Calculated properties

CaCrP2O7 (P-1), T/K = 300 / r2SCAN+U / κ-weighted median phonon group velocity for transport along the most conductive direction 2.5 km/s / median relaxation time of heat-carrying phonons along the highest-κ direction 3.6 ps
BaNb7O9 (P4/mmm), T/K = 300 / DFT (r2SCAN) / median speed of the phonons responsible for heat conduction along the hardest heat-flow direction 2.7 km/s / κ-weighted median phonon lifetime for transport along the least conductive direction 19 ps
3R-MoSe2, T/K = 300 / r2SCAN+rVV10 / κ-weighted median phonon group velocity for transport along the most conductive direction 2.6 km/s / median relaxation time of heat-carrying phonons along the highest-κ direction 30 ps
Ti3SeCl7 (P3), T/K = 300 / r2SCAN+U+rVV10 / median speed of the phonons responsible for heat conduction along the hardest heat-flow direction 1.4 km/s / κ-weighted median phonon lifetime for transport along the least conductive direction 15 ps
K2Co3V2O8(OH)2 (C2/m), T/K = 300 / r2SCAN+U / median speed of the phonons responsible for heat conduction along the hardest heat-flow direction 2.1 km/s / κ-weighted median phonon lifetime for transport along the least conductive direction 13 ps
Cu2NiSiO5 (C2/m), T/K = 600 / r2SCAN+U / median speed of the phonons responsible for heat conduction along the hardest heat-flow direction 2.3 km/s / κ-weighted median phonon lifetime for transport along the least conductive direction 7.1 ps
La2OSeF2 (P63/m), T/K = 300 / DFT (r2SCAN) / median speed of the phonons responsible for heat conduction along the hardest heat-flow direction 1.3 km/s / κ-weighted median phonon lifetime for transport along the least conductive direction 24 ps
Mg2Pd3O8 (C2/m), at 300 K / DFT (r2SCAN) / median speed of the phonons responsible for heat conduction along the hardest heat-flow direction 2.4 km/s / κ-weighted median phonon lifetime for transport along the least conductive direction 44 ps